{"compound": "NbW2S3TeSe2", "space_group": "Cm", "method": "rVV10", "formation energy from the elements [eV atom⁻¹]": -0.69}
{"compound": "CaGe3", "space_group": "I4/mmm", "method": "DFT (LDA)", "remark": "doubtful: it includes the strain energy of another functional's geometry", "formation energy from the elements [eV atom⁻¹]": -0.36}
{"compound": "RuNi2Cu", "space_group": "P4/mmm", "method": "MACE-MPA-0 (machine-learned potential)", "formation energy from the elements [eV atom⁻¹]": 0.08}
{"compound": "Au2SnSb", "space_group": "R-3m", "method": "DFT (r2SCAN)", "formation energy from the elements [eV atom⁻¹]": -0.05}
{"compound": "HgGa2Se2", "space_group": "C2/m", "method": "DFT (r2SCAN)", "remark": "doubtful: it includes the strain energy of another functional's geometry", "formation energy from the elements [eV atom⁻¹]": -0.52}
{"compound": "Rb2OsO4", "space_group": "I-42m", "method": "MS1", "remark": "doubtful: it includes the strain energy of another functional's geometry", "formation energy from the elements [eV atom⁻¹]": -1.34}
{"compound": "ScPt5Zn4", "space_group": "P4/mmm", "method": "r²SCAN+D3(BJ)+SOC", "remark": "doubtful: it includes the strain energy of another functional's geometry", "formation energy from the elements [eV atom⁻¹]": -0.73}
{"compound": "SrRuO3", "space_group": "Imma", "method": "DFT-PBEsol", "formation energy from the elements [eV atom⁻¹]": -1.88}
{"compound": "Sb4Se4TeS", "space_group": "C2/m", "method": "DFT (LDA)", "remark": "doubtful: it includes the strain energy of another functional's geometry", "formation energy from the elements [eV atom⁻¹]": -0.21}
{"compound": "Mn3Ge2", "space_group": "R-3m", "method": "PET-OMat-S (machine-learned potential)", "formation energy from the elements [eV atom⁻¹]": -0.14}
{"compound": "FeW3B4", "space_group": "Pc", "method": "DFT (r2SCAN)", "formation energy from the elements [eV atom⁻¹]": -0.29}
{"compound": "Rh7Pt5", "space_group": "C2/m", "method": "r²SCAN+rVV10", "remark": "doubtful: it includes the strain energy of another functional's geometry", "formation energy from the elements [eV atom⁻¹]": -0.02}
{"compound": "SnPt2S2Se4", "space_group": "C2/m", "system": "sheet, 1 layer", "method": "TM", "remark": "doubtful: it includes the strain energy of another functional's geometry", "formation energy from the elements [eV atom⁻¹]": -0.41}
{"compound": "LaScNi2Sn2", "space_group": "P-3m1", "method": "DFT (LDA)", "remark": "doubtful: it includes the strain energy of another functional's geometry", "formation energy from the elements [eV atom⁻¹]": -0.70}
{"compound": "Mg2GeSe4", "space_group": "I-42m", "method": "DFT-PBEsol", "formation energy from the elements [eV atom⁻¹]": -0.77}
{"compound": "Sr2Ca2Mg", "space_group": "I4/mmm", "method": "PET-OMAD-S (machine-learned potential)", "formation energy from the elements [eV atom⁻¹]": -0.01}